formula & symmetry & system & theory & remark & electron affinity [eV] & measured \\
\hline
BiSe$_{2}$ & C2/m & 2D form, number of layers: 1 & HSE06+D3 & - & 4.02 & - \\
MgCdSSe & Pmc21 & (010) surface, 21.5 Å film & mTASK & - & 2.89 & - \\
Sn$_{2}$HfF$_{8}$ & - & 2D form & DFT-PBEsol & - & 1.83 & - \\
K2ThAu2Te4 & C2/m & (100) surface, 8.1 Å film & DFT (r2SCAN) & - & 3.68 & - \\
Ge$_{2}$PtS$_{2}$Te$_{2}$ & C2/m & 2D form, layer count 3 & BEEF-vdW & - & 5.35 & - \\
BiSbTe$_{2}$Se & - & 2D form & PBE0@PBE & - & 4.23 & - \\
Cs2NiCl5 & I4mm & (100) surface, 18.0 Å film & vdW-DF2 & - & 5.94 & - \\
In$_{2}$O$_{3}$ & R$\bar{3}$ & (11$\bar{2}$0) face, film 8.3 angstroms in thickness & hybrid DFT (HSE06) & - & 5.18 & In2O3 (Ia-3): electron affinity = 4.3 eV \\
ordered ZnS$_{0.8}$Se$_{0.2}$ & I$\bar{4}$m2 & (100) face, film 3.8 angstroms in thickness & DFT (r2SCAN) & - & 3.01 & - \\
Rb$_{3}$CrH$_{6}$ & Fm$\bar{3}$m & (110) face, film 6.2 angstroms in thickness & HISS & - & 1.14 & - \\
Sc$_{2}$Zr$_{2}$O$_{7}$ & C2/m & (110) face, film 15.8 angstroms in thickness & r2SCAN+rVV10 & - & 2.70 & - \\
ScInS$_{3}$ & - & neutral missing Sc atom in a sheet, 20-atom simulation cell & BLYP & doubtful: the cell, or its vacuum, may be too small for this result & 5.52 & - \\
VPt$_{3}$S$_{4}$Se$_{4}$ & - & 2D form & DFT (r2SCAN) & doubtful & 5.29 & - \\
MgGeF$_{4}$ & P1 & 2D form, layer count 2 & HLE16 & - & 2.40 & - \\
CdSiSb2 & - & (110) film, about 9 Å thick (on the ordered crystal's own axes), with As for the outermost Sb & SG4 & - & 4.34 & - \\
MgZn2O3 & Pmn21 & (010) surface, 9.6 Å film & DFT-PBEsol & - & 3.72 & - \\
InCrO$_{3}$ & R$\bar{3}$ & (10$\bar{1}$1) face, film 8.6 angstroms in thickness & DFT-PBEsol & - & 4.64 & - \\
MgHg$_{4}$SeTe$_{4}$ & Imm2 & (010) face, film 6.8 angstroms in thickness & DFT-PBEsol & - & 4.28 & - \\
Ba$_{3}$Lu$_{2}$O$_{6}$ & I4/mmm & (101) face, film 4.2 angstroms in thickness & DFT-PBEsol & - & 1.51 & - \\
Fr$_{2}$Tl$_{3}$I$_{5}$ & C2/m & (010) face, film 5.1 angstroms in thickness & DFT-PBEsol & - & 1.95 & - \\
In3PAs2 & I-4m2 & (100) surface, 4.3 Å film & hybrid DFT (HSE06) & - & 3.27 & - \\
CeSi & Pnma & (010) surface, 3.8 Å film & r2SCAN+SOC & - & 2.68 & - \\
ScCuSnS3 & Cmc21 & (110) surface, 7.2 Å film & DFT-PBEsol & - & 3.95 & - \\
Cd$_{2}$Hg$_{2}$ZnTe$_{5}$ & I$\bar{4}$m2 & (100) face, film 9.1 angstroms in thickness & HSEsol & - & 3.99 & - \\
ZnPS$_{3}$ & - & 2D form & DFT (r2SCAN) & - & 3.23 & - \\
SrAg$_{2}$S$_{2}$ & P$\bar{3}$m1 & (0001) face, film 6.9 angstroms in thickness & DFT (r2SCAN) & - & 3.22 & - \\
HfZrSnS$_{6}$ & R3 & 2D form, number of layers: 1 & rVV10 & - & 6.05 & - \\
Cs$_{3}$H$_{2}$F & I4/mmm & (100) face, film 10.8 angstroms in thickness & HLE17 & - & 1.13 & - \\
MgZrTiO$_{5}$ & C2/m & (001) face, film 10.2 angstroms in thickness & LAK & - & 3.63 & - \\
K5AuP2 & R-3m & (11-20) surface, 5.6 Å film & hybrid DFT (HSE06) & - & 1.46 & - \\
NiGeO$_{3}$ & R$\bar{3}$ & (0001) face, film 13.6 angstroms in thickness & hybrid DFT (HSE06) & - & 2.16 & - \\
ordered AlP$_{0.5}$As$_{0.5}$ & Pmn2$_{1}$ & (100) face, film 7.9 angstroms in thickness & MS1 & - & 3.71 & - \\